First-principles data

Sr2Ir2O7 (Fd-3m, cubic) by SOGGA11 → density of states within about 0.4 eV of the Fermi level 0.770 states/eV per atom, largest spin moment on one atom 0.001 μB